Simulation summary

Zn3BeO4 [Pmn21] by r²SCAN -> static dielectric constant κ 8.6
Sr2AlVO5 [#46] by r2SCAN+U and HSE06 -> static dielectric constant κ 13.4